Computed values

Formula, System, Theory, Remark, ¹⁷O quadrupolar coupling constant C_Q [MHz], Asymmetry ηQ of the quadrupole coupling tensor
amorphous InGaZnO4 of low density (5.24 g/cm³), "O atom (bonded to 2 Ga and 2 Zn; 2.86 Å from the defect) at an O vacancy holding two H (charge +2; as one H on metal and a hydroxyl; the missing O was bonded to 2 Ga and 1 Zn; nearest metals Ga at 1.8 Å, Zn at 2.0 Å, Ga at 2.7 Å, Zn at 3.1 Å and Zn at 3.6 Å)", r2SCAN, such values missed their lab check; a learned potential made the glass, 1.81, 0.89